Simulation summary

1. non-crystalline In–Ga–Zn oxide with [In]:[Ga]:[Zn] = 3:2:1, In atom (bonded to 6 O; 3.84 Å from the defect) at an O vacancy holding one H (charge +1; as H on metal; the missing O was bonded to 1 Ga and 3 Zn; nearest metals Ga at 1.8 Å, Zn at 2.1 Å, Zn at 2.4 Å, Zn at 2.5 Å and In at 3.2 Å): r²SCAN (remark: not checked against measurements; a learned potential made the glass; without the cell's charged background, about 0.2 eV higher per unit of positive charge; with the core hole its sign may differ) ΔEB(In 1s, initial state) with respect to the pristine-film In average -0.05 eV, In 1s binding energy shift in the initial-state approximation, relative to the same atom without the defect -0.19 eV
2. amorphous In-Zn-O with In:Zn = 1:2, In atom (bonded to 6 O; 3.54 Å from the defect) at an O vacancy with two H 4.3 Å away (charge 0; as two H on metals; the missing O was bonded to 4 In; the metals nearest to the vacant site are In at 2.2 Å, In at 2.7 Å, In at 2.7 Å, In at 2.9 Å and Zn at 3.0 Å): r²SCAN (remark: not checked against measurements; a learned potential made the glass; includes a lasting rearrangement of the glass; with the core hole its sign may differ) ΔEB(In 1s, initial state) with respect to the pristine-film In average -0.37 eV, In 1s binding energy shift in the initial-state approximation, relative to the same atom without the defect -0.25 eV
3. amorphous In-Zn oxide (In:Zn = 5:1), In atom (bonded to 5 O; 3.87 Å from the defect) at an O vacancy holding one H (charge +1; as H on metal; the missing O was bonded to 3 In; nearest metals In at 1.9 Å, In at 2.0 Å, In at 2.1 Å, In at 3.6 Å and In at 3.7 Å): r²SCAN (remark: not checked against measurements; a learned potential made the glass; without the cell's charged background, about 0.2 eV higher per unit of positive charge; with the core hole its sign may differ) ΔEB(In 1s, initial state) with respect to the pristine-film In average 0.21 eV, In 1s binding energy shift in the initial-state approximation, relative to the same atom without the defect -0.01 eV
4. melt-quenched amorphous InGaZnO₄ (quench rate 270 K/ps), In atom (bonded to 5 O; 3.75 Å from the defect) at an O vacancy with one H 4.6 Å away (charge +1; as H on metal; the missing O was bonded to 1 In and 3 Zn; the metals nearest to the vacant site are Zn at 1.9 Å, Zn at 2.3 Å, In at 2.6 Å, Zn at 2.9 Å and Ga at 3.2 Å): r²SCAN (remark: not checked against measurements; a learned potential made the glass; includes a lasting rearrangement of the glass; without the cell's charged background, about 0.2 eV higher per unit of positive charge; with the core hole its sign may differ) ΔEB(In 1s, initial state) with respect to the pristine-film In average 0.15 eV, In 1s binding energy shift in the initial-state approximation, relative to the same atom without the defect -0.42 eV
5. a-In₂O₃, In atom (bonded to 6 O; to 5 O without the defect; 2.82 Å from the defect) at interstitial H (charge +1; as a hydroxyl; nearest metals In at 2.6 Å, In at 2.6 Å, In at 2.6 Å, In at 2.7 Å and In at 2.8 Å): r²SCAN (remark: not checked against measurements; a learned potential made the glass; without the cell's charged background, about 0.2 eV higher per unit of positive charge; with the core hole its sign may differ) ΔEB(In 1s, initial state) with respect to the pristine-film In average -0.46 eV, In 1s binding energy shift in the initial-state approximation, relative to the same atom without the defect -0.23 eV
6. amorphous In-Ga oxide (In:Ga = 3:1), In atom (bonded to 5 O; to 6 O without the defect; 3.60 Å from the defect) at interstitial H (charge -1; as a hydroxyl; nearest metals In at 2.5 Å, In at 2.5 Å, In at 2.8 Å, In at 3.0 Å and In at 3.3 Å): r²SCAN (remark: not checked against measurements; a learned potential made the glass; it may ionize in a larger cell; metals trap two of the electrons, and in HSE06 such forms are almost never as stable as charge +1; includes a lasting rearrangement of the glass; without the cell's charged background, about 0.2 eV higher per unit of positive charge; with the core hole its sign may differ) ΔEB(In 1s, initial state) with respect to the pristine-film In average 0.22 eV, In 1s binding energy shift in the initial-state approximation, relative to the same atom without the defect 0.16 eV
7. amorphous In-Zn-O with In:Zn = 2:1, In atom (bonded to 6 O; 3.62 Å from the defect) at interstitial H (charge -1; as H on metal; nearest metals In at 1.8 Å, In at 2.0 Å, Zn at 2.9 Å, Zn at 3.1 Å and In at 3.4 Å): r²SCAN (remark: not checked against measurements; a learned potential made the glass; usually not the lowest form at this charge; without the cell's charged background, about 0.2 eV higher per unit of positive charge; with the core hole its sign may differ) ΔEB(In 1s, initial state) with respect to the pristine-film In average -0.71 eV, In 1s binding energy shift in the initial-state approximation, relative to the same atom without the defect -0.01 eV
8. non-crystalline In–Ga–Zn oxide with [In]:[Ga]:[Zn] = 4:1:1, In atom (bonded to 6 O; 2.75 Å from the defect) at an O vacancy (charge +2; the missing O was bonded to 3 In; nearest metals In at 2.3 Å, In at 2.5 Å, In at 2.8 Å, In at 3.0 Å and In at 3.1 Å): r²SCAN (remark: not checked against measurements; a learned potential made the glass; without the cell's charged background, about 0.2 eV higher per unit of positive charge; with the core hole its sign may differ) ΔEB(In 1s, initial state) with respect to the pristine-film In average 0.49 eV, In 1s binding energy shift in the initial-state approximation, relative to the same atom without the defect 0.47 eV
9. amorphous In-Ga-Zn oxide (In:Ga:Zn = 10:1:1), In atom (bonded to 5 O; 2.26 Å from the defect) at an O vacancy with one H 3.6 Å away (charge -1; as H on metal; the missing O was bonded to 3 In and 1 Zn; the metals nearest to the vacant site are In at 1.7 Å, In at 2.0 Å, In at 2.3 Å, In at 3.5 Å and In at 3.9 Å): r²SCAN (remark: not checked against measurements; a learned potential made the glass; it may ionize in a larger cell; metals trap two of the electrons, and in HSE06 such forms are almost never as stable as charge +1; without the cell's charged background, about 0.2 eV higher per unit of positive charge; with the core hole its sign may differ) ΔEB(In 1s, initial state) with respect to the pristine-film In average 0.13 eV, In 1s binding energy shift in the initial-state approximation, relative to the same atom without the defect 0.32 eV
10. non-crystalline In–Ga–Zn oxide with [In]:[Ga]:[Zn] = 2:3:1, In atom (bonded to 5 O; 3.97 Å from the defect) at interstitial H (charge +1; as a hydroxyl; nearest metals Ga at 2.4 Å, Ga at 2.5 Å, Ga at 2.6 Å, In at 2.8 Å and Zn at 2.8 Å): r²SCAN (remark: not checked against measurements; a learned potential made the glass; without the cell's charged background, about 0.2 eV higher per unit of positive charge; with the core hole its sign may differ) ΔEB(In 1s, initial state) with respect to the pristine-film In average -0.08 eV, In 1s binding energy shift in the initial-state approximation, relative to the same atom without the defect -0.04 eV
11. amorphous In-Ga-O with In:Ga = 2:1, In atom (bonded to 6 O; to 5 O without the defect; 2.58 Å from the defect) at interstitial H (charge +1; as a hydroxyl; nearest metals In at 2.6 Å, In at 2.6 Å, In at 2.8 Å, Ga at 2.8 Å and Ga at 3.0 Å): r²SCAN (remark: not checked against measurements; a learned potential made the glass; without the cell's charged background, about 0.2 eV higher per unit of positive charge; with the core hole its sign may differ) ΔEB(In 1s, initial state) with respect to the pristine-film In average 0.71 eV, In 1s binding energy shift in the initial-state approximation, relative to the same atom without the defect 0.21 eV
12. amorphous In-Ga-O with In:Ga = 1:1, In atom (bonded to 5 O; 3.84 Å from the defect) at interstitial H (charge -1; as a hydroxyl; nearest metals Ga at 2.4 Å, Ga at 2.6 Å, Ga at 2.6 Å, In at 2.7 Å and In at 3.4 Å): r²SCAN (remark: not checked against measurements; a learned potential made the glass; metals trap two of the electrons, and in HSE06 such forms are almost never as stable as charge +1; without the cell's charged background, about 0.2 eV higher per unit of positive charge; with the core hole its sign may differ) ΔEB(In 1s, initial state) with respect to the pristine-film In average -0.21 eV, In 1s binding energy shift in the initial-state approximation, relative to the same atom without the defect -0.14 eV
13. amorphous In-Zn-O with In:Zn = 1:3, In atom (bonded to 5 O; 3.67 Å from the defect) at an O vacancy holding one H (charge -1; as H on metal; the missing O was bonded to 3 In and 1 Zn; nearest metals Zn at 1.8 Å, In at 1.9 Å, Zn at 2.0 Å, In at 2.8 Å and In at 3.7 Å): r²SCAN (remark: not checked against measurements; a learned potential made the glass; it may ionize in a larger cell; metals trap two of the electrons, and in HSE06 such forms are almost never as stable as charge +1; includes a lasting rearrangement of the glass; without the cell's charged background, about 0.2 eV higher per unit of positive charge; with the core hole its sign may differ) ΔEB(In 1s, initial state) with respect to the pristine-film In average -0.07 eV, In 1s binding energy shift in the initial-state approximation, relative to the same atom without the defect 0.07 eV
14. amorphous In-Zn-O with In:Zn = 1:5, In atom (bonded to 6 O; 3.59 Å from the defect) at an O vacancy (charge 0; the missing O was bonded to 4 Zn; nearest metals Zn at 1.6 Å, Zn at 1.7 Å, Zn at 1.8 Å, Zn at 2.5 Å and In at 3.0 Å): r²SCAN (remark: not checked against measurements; a learned potential made the glass; it may ionize in a larger cell; with the core hole its sign may differ) ΔEB(In 1s, initial state) with respect to the pristine-film In average -0.25 eV, In 1s binding energy shift in the initial-state approximation, relative to the same atom without the defect 0.03 eV
15. amorphous In-Ga-O with In:Ga = 1:2, In atom (bonded to 5 O; 3.20 Å from the defect) at interstitial H (charge +1; as a hydroxyl; nearest metals Ga at 2.4 Å, In at 2.6 Å, Ga at 3.1 Å, Ga at 3.2 Å and In at 3.2 Å): r²SCAN (remark: not checked against measurements; a learned potential made the glass; includes a lasting rearrangement of the glass; without the cell's charged background, about 0.2 eV higher per unit of positive charge; with the core hole its sign may differ) ΔEB(In 1s, initial state) with respect to the pristine-film In average -0.24 eV, In 1s binding energy shift in the initial-state approximation, relative to the same atom without the defect 0.06 eV
16. amorphous In-Ga-Zn oxide (In:Ga:Zn = 1:2:1), In atom (bonded to 6 O; 3.76 Å from the defect) at an O vacancy with one H 3.9 Å away (charge -1; as H on metal; the missing O was bonded to 2 Ga and 1 Zn; the metals nearest to the vacant site are Ga at 1.3 Å, Ga at 2.1 Å, In at 2.1 Å, Ga at 3.3 Å and Ga at 3.4 Å): r²SCAN (remark: not checked against measurements; a learned potential made the glass; metals trap two of the electrons, and in HSE06 such forms are almost never as stable as charge +1; without the cell's charged background, about 0.2 eV higher per unit of positive charge; with the core hole its sign may differ) ΔEB(In 1s, initial state) with respect to the pristine-film In average -0.08 eV, In 1s binding energy shift in the initial-state approximation, relative to the same atom without the defect -0.03 eV
17. non-crystalline In–Ga–Zn oxide with [In]:[Ga]:[Zn] = 2:1:2, In atom (bonded to 4 O; 3.58 Å from the defect) at an O vacancy with one H 2.2 Å away (charge -1; as H on metal; the missing O was bonded to 2 In and 1 Zn; the metals nearest to the vacant site are Zn at 1.7 Å, In at 2.0 Å, In at 2.4 Å, Zn at 2.9 Å and Ga at 3.5 Å): r²SCAN (remark: not checked against measurements; a learned potential made the glass; metals trap two of the electrons, and in HSE06 such forms are almost never as stable as charge +1; without the cell's charged background, about 0.2 eV higher per unit of positive charge; with the core hole its sign may differ) ΔEB(In 1s, initial state) with respect to the pristine-film In average 0.07 eV, In 1s binding energy shift in the initial-state approximation, relative to the same atom without the defect 0.39 eV
18. non-crystalline In–Ga–Zn oxide with [In]:[Ga]:[Zn] = 5:1:6, In atom (bonded to 5 O and 1 H; to 6 O without the defect; 1.84 Å from the defect) at an O vacancy with one H 2.7 Å away (charge -1; as H on metal; the missing O was bonded to 1 In and 3 Zn; the metals nearest to the vacant site are Zn at 1.6 Å, Zn at 1.8 Å, In at 2.0 Å, Zn at 2.2 Å and Zn at 3.1 Å): r²SCAN (remark: not checked against measurements; a learned potential made the glass; it may ionize in a larger cell; metals trap two of the electrons, and in HSE06 such forms are almost never as stable as charge +1; without the cell's charged background, about 0.2 eV higher per unit of positive charge; with the core hole its sign may differ) ΔEB(In 1s, initial state) with respect to the pristine-film In average -0.15 eV, In 1s binding energy shift in the initial-state approximation, relative to the same atom without the defect 0.26 eV
19. amorphous In-Ga-Zn oxide (In:Ga:Zn = 1:1:2), In atom (bonded to 5 O; to 6 O without the defect; 3.34 Å from the defect) at an O vacancy holding two H (charge 0; as two H on metals; the missing O was bonded to 1 In, 1 Ga and 2 Zn; nearest metals In at 2.1 Å, Zn at 2.1 Å, Zn at 2.1 Å, Ga at 2.5 Å and Zn at 3.4 Å): r²SCAN (remark: not checked against measurements; a learned potential made the glass; with the core hole its sign may differ) ΔEB(In 1s, initial state) with respect to the pristine-film In average 0.00 eV, In 1s binding energy shift in the initial-state approximation, relative to the same atom without the defect 0.11 eV
20. non-crystalline In–Ga–Zn oxide with [In]:[Ga]:[Zn] = 1:3:6, In atom (bonded to 6 O; 3.46 Å from the defect) at interstitial H (charge +1; as a hydroxyl; nearest metals Ga at 2.4 Å, Ga at 2.5 Å, Zn at 2.6 Å, Zn at 2.7 Å and Ga at 2.9 Å): r²SCAN (remark: not checked against measurements; a learned potential made the glass; without the cell's charged background, about 0.2 eV higher per unit of positive charge; with the core hole its sign may differ) ΔEB(In 1s, initial state) with respect to the pristine-film In average 0.43 eV, In 1s binding energy shift in the initial-state approximation, relative to the same atom without the defect 0.26 eV
21. non-crystalline In–Ga–Zn oxide with [In]:[Ga]:[Zn] = 3:1:2, In atom (bonded to 5 O and 1 H; to 5 O without the defect; 2.10 Å from the defect) at an O vacancy holding two H (charge 0; as two H on metals; the missing O was bonded to 4 In; nearest metals In at 2.1 Å, In at 2.2 Å, In at 2.5 Å, In at 2.5 Å and Ga at 3.6 Å): r²SCAN (remark: not checked against measurements; a learned potential made the glass; with the core hole its sign may differ) ΔEB(In 1s, initial state) with respect to the pristine-film In average -0.27 eV, In 1s binding energy shift in the initial-state approximation, relative to the same atom without the defect -0.27 eV